DFT results

Q: What does r²SCAN give for ordered Mg3In0.75Al0.25 (P4/mmm)?
A: The optical absorption per unit volume of a small spherical particle in water between 400 and 700 nm is 7.1 μm²/μm³ and the optical absorption per unit volume of a small spherical particle in water between 700 and 1350 nm is 1.6 μm²/μm³.

Q: What does r²SCAN+rVV10 give for (NH4)2CuF4·2H2O (C2/c)?
A: The V/N is 7.6 Å³ per atom.

Q: What does r²SCAN give for Ag2Au8Sb (P4/mmm)?
A: The imaginary part of the interband dielectric function at 3 eV is 6.7 and the imaginary part of the interband dielectric function at 5 eV is 4.7.

Task: estimate the r²SCAN+U result for Rb4TlCu3F12 (Im-3m).
Answer: unsigned on-site spin magnetic moment (Tl, w/ SOC) 0.18 μ_B, unsigned on-site spin magnetic moment (Cu, w/ SOC) 0.77 μ_B and net spin moment μS from a spin-orbit calculation 1.99 μB per formula unit

Q: What does r²SCAN+rVV10 give for rhombohedral polonium?
A: The product of resistivity and electron mean free path along the least favourable axis is 7.20 ×10⁻¹⁶ Ω m².

Task: estimate the r²SCAN result for Ti2PtN (Cmcm).
Answer: calculated band gap with SOC 0.00 eV

Task: estimate the r²SCAN result for Y2ZrRu3 (Cmmm).
Answer: imaginary part of the interband dielectric function at 0.5 eV 29, imaginary part of the interband dielectric function at 0.75 eV 14, imaginary part of the interband dielectric function at 1 eV 7.2, imaginary part of the interband dielectric function at 1.25 eV 11, imaginary part of the interband dielectric function at 1.5 eV 16 and imaginary part of the interband dielectric function at 2 eV 15

Task: estimate the r²SCAN result for FrTaN2 (Fd-3m).
Answer: electronic band gap at the r2SCAN level without SOC 2.49 eV

Task: estimate the r²SCAN+rVV10 result for InZr4S8 (R-3m).
Answer: mean imaginary dielectric constant ε₂ due to interband transitions at wavelengths of 800 to 2500 nm 3.8

Q: What does r²SCAN give for Au2PtIn (P4/mmm)?
A: The DOS at the Fermi level (SOC included) is 0.51 per eV per atom.

Task: estimate the r²SCAN result for Ni4InSe8 (F-43m).
Answer: partial DOS of Ni 3d states at EF per eV and Ni atom 0.28, partial DOS of In 5s states at EF per eV and In atom 0.028, partial DOS of In 5p states at EF per eV and In atom 0.056 and partial DOS of Se 4p states at EF per eV and Se atom 0.29

Q: What does r²SCAN+U give for FeGa2VO6 (C2/c)?
A: The band gap pressure coefficient is -20.4 meV/GPa, the calculated band gap volume deformation potential is 3.47 eV, the calculated V(∂Eg^dir/∂V) is 2.98 eV, the logarithmic volume derivative of the magnetic moment is 0.14 and the B is 170 GPa.

Q: What does r²SCAN+rVV10 give for Rb2CaSnBr6 (P21/c)?
A: The E_form is -1.75 eV/atom.

Q: What does r²SCAN give for NiMnN2 (I-42d)?
A: The 11 component of the elastic stiffness tensor in Voigt notation is 223 GPa, the 12 component of the elastic stiffness tensor in Voigt notation is 160 GPa, the 13 component of the elastic stiffness tensor in Voigt notation is 156 GPa, the 33 component of the elastic stiffness tensor in Voigt notation is 217 GPa, the 44 component of the elastic stiffness tensor in Voigt notation is 61.9 GPa and the 66 component of the elastic stiffness tensor in Voigt notation is 56.0 GPa.

Task: estimate the r²SCAN+rVV10 result for C30H28N2S16 (P-1).
Answer: V/N 12.1 Å³ per atom

Q: What does r²SCAN+rVV10 give for La4MgTe7 (Cm)?
A: The occupied Te 5p band centre relative to the VBM is -2.00 eV.

Task: estimate the r²SCAN+rVV10 result for CsMo3Se3 (P63/m).
Answer: V/N 25.4 Å³ per atom

Task: estimate the r²SCAN result for Rb3K2IrO6 (C2/m).
Answer: calculated total gap width in the non-metallic spin channel 1.21 eV

Q: What does r²SCAN give for Ir2Zn6Ga (C2/m)?
A: The E_form is -0.21 eV/atom.

Q: What does r²SCAN+rVV10 give for (NH3OH)C3H2O2N9 (P1)?
A: The avg. Bader charge (C) is 1.55 e, the avg. Bader charge (H) is 0.53 e, the avg. Bader charge (O) is -0.63 e and the avg. Bader charge (N) is -0.60 e.

Task: estimate the r²SCAN result for HfTiInN (P-3m1).
Answer: Ti quadrupolar coupling magnitude 10.5 MHz, highest Ti NQR frequency 2.26 MHz, electric field gradient Vzz at In -22.7 ×10²¹ V/m², ηQ(In) 0.00, In quadrupolar coupling magnitude 423 MHz and highest In NQR frequency 70.5 MHz

Task: estimate the r²SCAN result for Pd2Pt8In (C2/m).
Answer: unscreened intraband plasma energy 3.65 eV, smallest eigenvalue of the unscreened plasma frequency tensor 3.29 eV, plasmonic quality factor −ε1/ε2 at 633 nm 0.76, solar absorptance of an opaque sample 25 %, luminous transmittance of a 10 nm thick film 18 % and width of the energy range where the principal components of Re ε differ in sign 0.00 eV

Task: estimate the r²SCAN+rVV10 result for C4H13Cl2N5O2 (C2/c).
Answer: modulus of rigidity 5.3 GPa, Young's modulus E 14.4 GPa, Poisson coefficient 0.36, theoretical density 1.55 g/cm3, B 14.2 GPa and universal anisotropy factor AU 16

Task: estimate the r²SCAN+rVV10 result for BaAu2BiP (P21/m).
Answer: DOS at EF 0.18 per eV per atom

Q: What does r²SCAN give for CoRh3 (Imm2)?
A: The V/N is 13.2 Å³ per atom.

Q: What does r²SCAN give for Ti2MnPt (P4/mmm)?
A: The local magnetic moment on Ti is -0.83 μ_B, the local magnetic moment on Mn is 2.98 μ_B and the local magnetic moment on Pt is 0.07 μ_B.

Task: estimate the r²SCAN result for IrPTe (Pca21).
Answer: band gap pressure coefficient -10.1 meV/GPa, calculated band gap volume deformation potential 1.65 eV, calculated V(∂Eg^dir/∂V) -0.65 eV and B 164 GPa

Q: What does r²SCAN give for K3NaZr2O6 (C2/m)?
A: The avg. Bader charge (K) is 0.82 e, the avg. Bader charge (Na) is 0.86 e, the avg. Bader charge (Zr) is 2.60 e and the avg. Bader charge (O) is -1.42 e.

Task: estimate the r²SCAN + spin-orbit coupling result for ordered LiInTe1.5Se0.5 (C2).
Answer: r2SCAN+SOC band gap 1.71 eV

Task: estimate the r²SCAN result for NbRu2Pt (P4/mmm).
Answer: 4d orbital population per Nb atom (occupied states) 4.1, band center ε_4d − EF of occupied Nb states -3.06 eV, 4d orbital population per Ru atom (occupied states) 7.2, band center ε_4d − EF of occupied Ru states -2.56 eV, 5d orbital population per Pt atom (occupied states) 8.7 and band center ε_5d − EF of occupied Pt states -4.20 eV

Q: What does r²SCAN give for Zr2ZnGa2 (C2/m)?
A: The avg. Bader vol. (Zr) is 16.4 Å3, the avg. Bader vol. (Zn) is 16.7 Å3 and the avg. Bader vol. (Ga) is 20.2 Å3.

Q: What does r²SCAN give for La6AuZn2 (Fmmm)?
A: The avg. Bader vol. (La) is 30.8 Å3, the avg. Bader vol. (Au) is 34.2 Å3 and the avg. Bader vol. (Zn) is 29.1 Å3.